* amorphous In-Ga oxide (In:Ga = 1:5), Ga atom (bonded to 4 O; 3.78 Å from the defect) at an O vacancy holding one H (charge -1; as H on metal; the missing O was bonded to 3 Ga; nearest metals Ga at 1.6 Å, In at 1.8 Å, Ga at 2.1 Å, Ga at 3.1 Å and Ga at 3.4 Å): DFT-r2SCAN (remark: not checked against measurements; a learned potential made the glass; metals trap two of the electrons, and in HSE06 such forms are almost never as stable as charge +1; without the cell's charged background, about 0.2 eV higher per unit of positive charge; with the core hole its sign may differ) initial-state Ga 1s core-level shift (CLS) from the mean Ga binding energy in the defect-free film 0.23 eV, initial-state Ga 1s core-level binding energy shift relative to the same atom in the defect-free structure 0.23 eV
* amorphous InGaZnO4 with a low mass density of 5.53 g cm⁻³, Ga atom (bonded to 4 O; 3.05 Å from the defect) at an O vacancy holding one H (charge +1; as H on metal; the missing O was bonded to 3 Ga and 1 Zn; nearest metals Ga at 2.1 Å, Zn at 2.2 Å, Ga at 2.4 Å, Ga at 2.5 Å and Ga at 3.1 Å): DFT-r2SCAN (remark: not checked against measurements; a learned potential made the glass; the structure isn't a minimum in HSE06; without the cell's charged background, about 0.2 eV higher per unit of positive charge; with the core hole its sign may differ) initial-state Ga 1s core-level shift (CLS) from the mean Ga binding energy in the defect-free film 0.28 eV, initial-state Ga 1s core-level binding energy shift relative to the same atom in the defect-free structure 0.15 eV
* amorphous In-Ga-Zn oxide (In:Ga:Zn = 2:2:1), Ga atom (with a share of the trapped electrons; neighbours O at 1.83, 1.92 and 1.93 Å; nearest metal In at 2.58 Å; 2.47 Å from the defect) at interstitial H (charge -1; as a hydroxyl; nearest metals Zn at 2.4 Å, Ga at 2.5 Å, In at 2.5 Å, In at 3.0 Å and Ga at 3.2 Å): DFT-r2SCAN (remark: not checked against measurements; a learned potential made the glass; it may ionize in a larger cell; metals trap two of the electrons, and in HSE06 such forms are almost never as stable as charge +1; without the cell's charged background, about 0.2 eV higher per unit of positive charge; with the core hole its sign may differ) initial-state Ga 1s core-level shift (CLS) from the mean Ga binding energy in the defect-free film 0.00 eV, initial-state Ga 1s core-level binding energy shift relative to the same atom in the defect-free structure 0.03 eV
* amorphous Ga2O3, Ga atom (bonded to 5 O; 3.81 Å from the defect) at interstitial H (charge -1; as H on metal; nearest metals Ga at 1.6 Å, Ga at 2.3 Å, Ga at 2.6 Å, Ga at 2.7 Å and Ga at 3.1 Å): DFT-r2SCAN (remark: not checked against measurements; a learned potential made the glass; usually not the lowest form at this charge; includes a lasting rearrangement of the glass; without the cell's charged background, about 0.2 eV higher per unit of positive charge; with the core hole its sign may differ) initial-state Ga 1s core-level shift (CLS) from the mean Ga binding energy in the defect-free film -0.12 eV, initial-state Ga 1s core-level binding energy shift relative to the same atom in the defect-free structure 0.15 eV
* amorphous In-Ga-Zn oxide (In:Ga:Zn = 5:1:3), Ga atom (neighbours O at 1.80, 1.86 and 1.87 Å; H at 1.70 Å; nearest metal In at 2.95 Å; 1.7 Å from the defect) at an O vacancy holding one H (charge +1; as H on metal; the missing O was bonded to 2 In, 1 Ga and 1 Zn; nearest metals Ga at 2.0 Å, In at 2.3 Å, In at 2.5 Å, Zn at 2.5 Å and In at 3.4 Å): DFT-r2SCAN (remark: not checked against measurements; a learned potential made the glass; without the cell's charged background, about 0.2 eV higher per unit of positive charge; with the core hole its sign may differ) initial-state Ga 1s core-level shift (CLS) from the mean Ga binding energy in the defect-free film 0.45 eV, initial-state Ga 1s core-level binding energy shift relative to the same atom in the defect-free structure 0.26 eV
* amorphous GaZnO_x (Ga/Zn = 5/1), Ga atom (bonded to 4 O; 3.51 Å from the defect) at an O vacancy holding one H (charge +1; as H on metal; the missing O was bonded to 2 Ga and 2 Zn; nearest metals Ga at 1.9 Å, Zn at 2.0 Å, Zn at 2.3 Å, Ga at 2.4 Å and Ga at 3.2 Å): DFT-r2SCAN (remark: not checked against measurements; a learned potential made the glass; without the cell's charged background, about 0.2 eV higher per unit of positive charge; with the core hole its sign may differ) initial-state Ga 1s core-level shift (CLS) from the mean Ga binding energy in the defect-free film -0.18 eV, initial-state Ga 1s core-level binding energy shift relative to the same atom in the defect-free structure 0.20 eV
* amorphous InGaO_x (In/Ga = 3/1), Ga atom (neighbours O at 1.81, 1.84 and 1.85 Å; H at 1.58 Å; nearest metal In at 3.01 Å; 1.58 Å from the defect) at an O vacancy holding two H (charge +2; as one H on metal and a hydroxyl; the missing O was bonded to 1 In and 2 Ga; nearest metals Ga at 1.7 Å, Ga at 2.2 Å, In at 2.4 Å, In at 3.2 Å and Ga at 3.4 Å): DFT-r2SCAN (remark: not checked against measurements; a learned potential made the glass; includes a lasting rearrangement of the glass; without the cell's charged background, about 0.2 eV higher per unit of positive charge; with the core hole its sign may differ) initial-state Ga 1s core-level shift (CLS) from the mean Ga binding energy in the defect-free film 0.37 eV, initial-state Ga 1s core-level binding energy shift relative to the same atom in the defect-free structure 0.36 eV
* amorphous In-Ga-Zn-O (In:Ga:Zn = 1:2:1), Ga atom (bonded to 4 O; 2.23 Å from the defect) at interstitial H (charge -1; as H on metal; nearest metals In at 1.8 Å, Ga at 2.2 Å, Ga at 2.7 Å, Zn at 3.1 Å and In at 3.1 Å): DFT-r2SCAN (remark: not checked against measurements; a learned potential made the glass; usually not the lowest form at this charge; without the cell's charged background, about 0.2 eV higher per unit of positive charge; with the core hole its sign may differ) initial-state Ga 1s core-level shift (CLS) from the mean Ga binding energy in the defect-free film -0.23 eV, initial-state Ga 1s core-level binding energy shift relative to the same atom in the defect-free structure 0.06 eV
* amorphous GaZnO_x (Ga/Zn = 1/1), Ga atom (bonded to 4 O; 3.84 Å from the defect) at an O vacancy holding one H (charge +1; as H on metal; the missing O was bonded to 3 Ga; nearest metals Ga at 1.7 Å, Ga at 2.0 Å, Ga at 2.7 Å, Zn at 3.2 Å and Zn at 3.2 Å): DFT-r2SCAN (remark: not checked against measurements; a learned potential made the glass; without the cell's charged background, about 0.2 eV higher per unit of positive charge; with the core hole its sign may differ) initial-state Ga 1s core-level shift (CLS) from the mean Ga binding energy in the defect-free film -0.37 eV, initial-state Ga 1s core-level binding energy shift relative to the same atom in the defect-free structure -0.06 eV
* amorphous In-Ga-Zn-O (In:Ga:Zn = 1:3:2), Ga atom (bonded to 4 O; 3.38 Å from the defect) at interstitial H (charge -1; as a hydroxyl; nearest metals Ga at 2.3 Å, Zn at 2.5 Å, Ga at 2.8 Å, Zn at 2.8 Å and Ga at 2.9 Å): DFT-r2SCAN (remark: not checked against measurements; a learned potential made the glass; metals trap two of the electrons, and in HSE06 such forms are almost never as stable as charge +1; without the cell's charged background, about 0.2 eV higher per unit of positive charge; with the core hole its sign may differ) initial-state Ga 1s core-level shift (CLS) from the mean Ga binding energy in the defect-free film 0.43 eV, initial-state Ga 1s core-level binding energy shift relative to the same atom in the defect-free structure 0.02 eV
* amorphous In-Ga-Zn-O (In:Ga:Zn = 1:1:2), Ga atom (bonded to 4 O; 3.20 Å from the defect) at interstitial H (charge -1; as a hydroxyl; nearest metals Zn at 2.4 Å, Ga at 2.6 Å, Ga at 2.7 Å, Zn at 3.0 Å and Ga at 3.0 Å): DFT-r2SCAN (remark: not checked against measurements; a learned potential made the glass; metals trap two of the electrons, and in HSE06 such forms are almost never as stable as charge +1; without the cell's charged background, about 0.2 eV higher per unit of positive charge; with the core hole its sign may differ) initial-state Ga 1s core-level shift (CLS) from the mean Ga binding energy in the defect-free film -0.26 eV, initial-state Ga 1s core-level binding energy shift relative to the same atom in the defect-free structure 0.02 eV
* amorphous In-Ga-Zn-O (In:Ga:Zn = 2:1:2), Ga atom (bonded to 4 O; 3.61 Å from the defect) at an O vacancy (charge 0; the missing O was bonded to 1 In, 1 Ga and 2 Zn; nearest metals Zn at 1.6 Å, Ga at 1.8 Å, Zn at 1.8 Å, In at 2.9 Å and Zn at 3.4 Å): DFT-r2SCAN (remark: not checked against measurements; a learned potential made the glass; with the core hole its sign may differ) initial-state Ga 1s core-level shift (CLS) from the mean Ga binding energy in the defect-free film 0.12 eV, initial-state Ga 1s core-level binding energy shift relative to the same atom in the defect-free structure 0.00 eV
* amorphous In-Ga-Zn-O (In:Ga:Zn = 4:2:3), Ga atom (bonded to 4 O; 3.98 Å from the defect) at interstitial H (charge +1; as a hydroxyl; nearest metals Zn at 2.5 Å, Zn at 2.5 Å, In at 2.5 Å, Ga at 2.8 Å and Ga at 2.8 Å): DFT-r2SCAN (remark: not checked against measurements; a learned potential made the glass; without the cell's charged background, about 0.2 eV higher per unit of positive charge; with the core hole its sign may differ) initial-state Ga 1s core-level shift (CLS) from the mean Ga binding energy in the defect-free film 0.07 eV, initial-state Ga 1s core-level binding energy shift relative to the same atom in the defect-free structure -0.08 eV
* amorphous In-Ga-Zn oxide (In:Ga:Zn = 3:1:2), Ga atom (bonded to 5 O; 3.18 Å from the defect) at an O vacancy holding two H (charge +2; as one H on metal and a hydroxyl; the missing O was bonded to 2 In and 1 Ga; nearest metals In at 2.1 Å, In at 2.4 Å, Ga at 2.4 Å, Ga at 3.2 Å and Zn at 3.5 Å): DFT-r2SCAN (remark: not checked against measurements; a learned potential made the glass; without the cell's charged background, about 0.2 eV higher per unit of positive charge; with the core hole its sign may differ) initial-state Ga 1s core-level shift (CLS) from the mean Ga binding energy in the defect-free film 0.33 eV, initial-state Ga 1s core-level binding energy shift relative to the same atom in the defect-free structure 0.02 eV
* amorphous In-Ga-Zn-O (In:Ga:Zn = 2:1:1), Ga atom (bonded to 5 O; 3.77 Å from the defect) at an O vacancy holding one H (charge +1; as H on metal; the missing O was bonded to 3 In and 1 Zn; nearest metals In at 1.9 Å, In at 2.2 Å, In at 2.3 Å, Ga at 3.5 Å and Zn at 3.5 Å): DFT-r2SCAN (remark: not checked against measurements; a learned potential made the glass; includes a lasting rearrangement of the glass; without the cell's charged background, about 0.2 eV higher per unit of positive charge; with the core hole its sign may differ) initial-state Ga 1s core-level shift (CLS) from the mean Ga binding energy in the defect-free film 0.29 eV, initial-state Ga 1s core-level binding energy shift relative to the same atom in the defect-free structure 0.07 eV
* amorphous In-Ga oxide (In:Ga = 1:2), Ga atom (bonded to 4 O; 3.30 Å from the defect) (the lower in shift of 2 such) at an O vacancy (charge +2; the missing O was bonded to 4 Ga; nearest metals Ga at 2.1 Å, Ga at 2.1 Å, Ga at 2.1 Å, Ga at 2.2 Å and Ga at 3.3 Å): DFT-r2SCAN (remark: not checked against measurements; a learned potential made the glass; without the cell's charged background, about 0.2 eV higher per unit of positive charge; with the core hole its sign may differ) initial-state Ga 1s core-level shift (CLS) from the mean Ga binding energy in the defect-free film -0.30 eV, initial-state Ga 1s core-level binding energy shift relative to the same atom in the defect-free structure -0.34 eV
* amorphous Ga-Zn oxide (Ga:Zn = 1:2), Ga atom (neighbours O at 1.79, 1.84 and 1.86 Å; H at 1.65 Å; nearest metal Zn at 2.98 Å; 1.65 Å from the defect) at an O vacancy holding one H (charge +1; as H on metal; the missing O was bonded to 2 Ga and 1 Zn; nearest metals Ga at 1.8 Å, Zn at 1.9 Å, Zn at 2.5 Å, Ga at 3.2 Å and Zn at 3.6 Å): DFT-r2SCAN (remark: not checked against measurements; a learned potential made the glass; includes a lasting rearrangement of the glass; without the cell's charged background, about 0.2 eV higher per unit of positive charge; with the core hole its sign may differ) initial-state Ga 1s core-level shift (CLS) from the mean Ga binding energy in the defect-free film 0.13 eV, initial-state Ga 1s core-level binding energy shift relative to the same atom in the defect-free structure 0.37 eV
* amorphous In-Ga-Zn-O (In:Ga:Zn = 1:4:1), Ga atom (bonded to 4 O; 2.87 Å from the defect) at interstitial H (charge -1; as H on metal; nearest metals Ga at 1.6 Å, Ga at 2.5 Å, In at 2.7 Å, Ga at 2.9 Å and Ga at 3.4 Å): DFT-r2SCAN (remark: not checked against measurements; a learned potential made the glass; usually not the lowest form at this charge; without the cell's charged background, about 0.2 eV higher per unit of positive charge; with the core hole its sign may differ) initial-state Ga 1s core-level shift (CLS) from the mean Ga binding energy in the defect-free film -0.27 eV, initial-state Ga 1s core-level binding energy shift relative to the same atom in the defect-free structure -0.23 eV
* amorphous InGaO_x (In/Ga = 1/1), Ga atom (bonded to 4 O; 2.99 Å from the defect) at an O vacancy holding one H (charge +1; as H on metal; the missing O was bonded to 3 In and 1 Ga; nearest metals Ga at 1.8 Å, In at 2.3 Å, In at 2.4 Å, Ga at 3.2 Å and In at 3.3 Å): DFT-r2SCAN (remark: not checked against measurements; a learned potential made the glass; without the cell's charged background, about 0.2 eV higher per unit of positive charge; with the core hole its sign may differ) initial-state Ga 1s core-level shift (CLS) from the mean Ga binding energy in the defect-free film 0.02 eV, initial-state Ga 1s core-level binding energy shift relative to the same atom in the defect-free structure -0.19 eV
* amorphous In-Ga-Zn oxide (In:Ga:Zn = 1:1:4), Ga atom (bonded to 4 O; 3.41 Å from the defect) at an O vacancy holding one H (charge -1; as H on metal; the missing O was bonded to 4 Zn; nearest metals Zn at 1.9 Å, Zn at 2.1 Å, Zn at 2.1 Å, Zn at 2.8 Å and Zn at 3.0 Å): DFT-r2SCAN (remark: not checked against measurements; a learned potential made the glass; it may ionize in a larger cell; metals trap two of the electrons, and in HSE06 such forms are almost never as stable as charge +1; without the cell's charged background, about 0.2 eV higher per unit of positive charge; with the core hole its sign may differ) initial-state Ga 1s core-level shift (CLS) from the mean Ga binding energy in the defect-free film -0.08 eV, initial-state Ga 1s core-level binding energy shift relative to the same atom in the defect-free structure 0.08 eV